Computed values

| Compound | Symmetry | System | Method | Remark | Result |
|---|---|---|---|---|---|
| amorphous SiO2 with 4.1 OH per nm² | - | O atom (in C7H8OSi; bonded to C and Si; accepting an H bond from O) of the adsorbed product of the step O-H* + O-SiPh(OMe)2* → (O)2SiPh(OMe)* + MeOH (earlier: SiPh(OMe)3 binds at O-H and loses OMe as MeOH), coverage 0.69 per nm² | r²SCAN ΔSCF on r²SCAN+rVV10 geometries | not checked against measurements; one small patch, and a learned potential made the glass; the surface is metastable, as it has a lower form; the product may have lower forms | core-level O 1s binding-energy shift (relative to O bonded to C and Si in gaseous SiPh(OMe)3) 0.54 eV; initial-state part of the O 1s shift (relative to O bonded to C and Si in gaseous SiPh(OMe)3) 1.31 eV; final-state (screening) part of the O 1s shift (relative to O bonded to C and Si in gaseous SiPh(OMe)3) -0.77 eV |
| the reactant complex of the gas-phase ligand exchange Si(OCH3)4 + Al(CH3)3 → Si(CH3)(OCH3)3 + Al(CH3O)(CH3)2 | - | singlet | ωB97X-D3(BJ) | - | entropy difference ΔS vs. free reactants (298 K, 1 bar) -183.8 J/(mol K); total Hirshfeld charge of the reactant 1 fragment 0.30 e |
| O-O dimer formed by self-trapped holes (peroxide, defect charge +2) in a-InGaZnO4 at a reduced mass density of 4.75 g/cm³ | - | on atoms at most a few Å from an O site at the VB maximum, starting bond distances to Zn/In/In = 1.87/2.08/2.10 Å | HISS | a learned potential made the glass; not checked against measurements, and a related check on crystals missed; one site in one model | E_CBM - E(2+/0) 2.25 eV; E(2+/0) - E_VBM 1.30 eV |
| zinc-blende GeSi | F-43m | niobium incorporated on the silicon sublattice, ordered structure, charge state -1, 2 unpaired electrons | HSE06 (partly with r²SCAN force constants) + T-matrix | not checked against measurements; leaves out scattering by the defect's spin or reorientation; from a small supercell, whose images affect the defect strongly; the real, disordered material conducts heat much less well | phonon-scattering resonance frequency f_res 2.0 THz |